Simulation summary

Formula  Space group  Method  Highest polar longitudinal frequency [cm-1]
Li<sub>3</sub>FeN<sub>2</sub>  Ibam  r2SCAN and HSE06  714
NiFe<sub>2</sub>(PO<sub>4</sub>)<sub>2</sub>  P2<sub>1</sub>/c  r2SCAN+U and HSE06  1155
KFeMo<sub>2</sub>O<sub>8</sub>  P-3m1  r2SCAN+U and HSE06  977
LN-type ZnTiO<sub>3</sub>  -  r²SCAN  790
GdPS  Pnma  r2SCAN and PBEsol  392
Ta<sub>2</sub>RuPtSn<sub>2</sub>  I-42d  r²SCAN  268
CaAs<sub>2</sub>S<sub>4</sub>  P1  r2SCAN and r2SCAN+rVV10  431
Sr<sub>3</sub>EuRhO<sub>6</sub>  R-3c  r2SCAN and HSE06  593
YInV<sub>2</sub>O<sub>8</sub>  I-4m2  r²SCAN  967
Ba2GeS5  Cm  r2SCAN and r2SCAN+rVV10  494
Ca<sub>4</sub>HoO(BO<sub>3</sub>)<sub>3</sub>  Cm  r²SCAN  1367
K<sub>2</sub>Co(SeO<sub>4</sub>)<sub>2</sub>·2H<sub>2</sub>O  P-1  r2SCAN+U and HSE06  3589
In<sub>2</sub>V<sub>2</sub>O<sub>7</sub>  Cm  r2SCAN+U and HSE06  843
C<sub>10</sub>H<sub>12</sub>Nd<sub>2</sub>O<sub>14</sub>  P-1  r2SCAN and r2SCAN+rVV10  3485
KEuPdO3  C2/m  PBEsol+U  753
tavorite LiV(PO<sub>4</sub>)F  -  r2SCAN+U and HSE06  1197